Simulation summary

When the (100) surface of SrIr2SnSb in P4/nmm (6.6 Å film) is calculated with MACE-MPA-0 (machine-learned potential), the surface energy is 0.86 J/m².
When the (110) surface of Hf₃TaMn₄ in P4/mmm (slab thickness = 10.9 Å) is calculated with PET-OMat-S (machine-learned potential), the surface energy is 1.96 J/m².
We ran DFT-HSE06 on the (100) surface of YSc4AlN6 in C2/m (14.2 Å film) (remark: doubtful: it includes the strain energy of another functional's geometry) and found that its surface energy is 2.88 J/m².
We ran MACE-MPA-0 (machine-learned potential) on the (110) surface of TaRh₄Al₅ in P4/mmm (slab thickness = 6.2 Å) and found that its surface energy is 1.89 J/m².
When the (110) surface of Ti₃W₂Zn in P4/mmm (slab thickness = 4.5 Å) is calculated with DFT-HSE06 (remark: doubtful: it includes the strain energy of another functional's geometry), the surface energy is 2.46 J/m².
When the (001) surface of Ni2HfSi in Pmma (12.1 Å film) is calculated with DFT-r2SCAN, the surface energy is 2.65 J/m².
When the (112̄0) surface of YTaN₂ in P6₃/mmc (slab thickness = 4.7 Å) is calculated with r²SCAN+SOC (remark: doubtful: it includes the strain energy of another functional's geometry), the surface energy is 2.34 J/m².
When the (0001) surface of Co₃Al₄ in R3̄m (slab thickness = 6.4 Å) is calculated with PET-OMat-S (machine-learned potential), the surface energy is 1.57 J/m².
We ran PET-OMat-S (machine-learned potential) on the (100) surface of Sr₂ZnPAs in Cmc2₁ (slab thickness = 6.3 Å) and found that its surface energy is 0.80 J/m².
We ran DFT-HSE06 on the (010) surface of PtAuAg₂ in C2/m (slab thickness = 7.1 Å) (remark: doubtful: it includes the strain energy of another functional's geometry) and found that its surface energy is 1.14 J/m².
When the (010) surface of AlBN₂ in Pc (slab thickness = 5.6 Å) is calculated with DFT (LDA) (remark: doubtful: it includes the strain energy of another functional's geometry), the surface energy is 2.72 J/m².
When the (110) surface of FeRh₂In in Fm3̄m (slab thickness = 4.4 Å) is calculated with r²SCAN+rVV10 (remark: doubtful: it includes the strain energy of another functional's geometry), the surface energy is 1.88 J/m².
We ran PET-OMat-S (machine-learned potential) on the (100) surface of TiRhPtZn in I4̄m2 (slab thickness = 6.0 Å) and found that its surface energy is 1.96 J/m².
We ran DFT-HSE06 on the (100) surface of ThOsSi₃ in I4mm (slab thickness = 6.3 Å) (remark: doubtful: it includes the strain energy of another functional's geometry) and found that its surface energy is 1.70 J/m².
When the (100) surface of AgPSe in Pnma (slab thickness = 12.3 Å) is calculated with MS-PBEl (remark: doubtful: it includes the strain energy of another functional's geometry), the surface energy is 0.09 J/m².
When the (100) surface of PtNi₂Ga in I4̄m2 (slab thickness = 7.5 Å) is calculated with DFT-r2SCAN, the surface energy is 2.03 J/m².
We ran DFT-PBEsol on the (001) surface of bct Sn in I4/mmm (slab thickness = 11.8 Å) and found that its surface energy is 0.50 J/m². Experiment gives Sn (I41/amd) a mean surface energy of 0.68 J/m² (polycrystal).
When the (101̄0) surface of Mg₃Y₃CuGe₂ in P6̄2m (slab thickness = 6.2 Å) is calculated with DFT-r2SCAN, the surface energy is 1.33 J/m².
We ran BEEF-vdW on the (110) surface of MnCu₂Ga in Fm3̄m (slab thickness = 4.1 Å) (remark: doubtful: it includes the strain energy of another functional's geometry) and found that its surface energy is 1.19 J/m².
When the (100) surface of BaGeO3 in P212121 (9.1 Å film) is calculated with DFT-PBEsol, the surface energy is 0.61 J/m².
When the (110) surface of L21 YAg₂In (slab thickness = 4.9 Å) is calculated with PET-OMat-S (machine-learned potential), the surface energy is 0.88 J/m².
We ran SevenNet-0 (machine-learned potential) on the (100) surface of Mg₄Rh₃Cu in I4/mmm (slab thickness = 8.7 Å) and found that its surface energy is 1.36 J/m².
When the (112̄0) surface of Pb₂CdSnTe₄ in R3m (slab thickness = 11.2 Å) is calculated with MS1 (remark: doubtful: it includes the strain energy of another functional's geometry), the surface energy is 0.28 J/m².
When the (101) surface of Nb₅Mo₄Al in P4/mmm (slab thickness = 9.5 Å) is calculated with DFT-r2SCAN, the surface energy is 2.98 J/m².